Calculated properties

crystal  symmetry  functional  K0 [GPa]
Cu2 Ga1 Ge1 La1  P4/nmm, #129  PET-OMAD-S (machine-learned potential)  89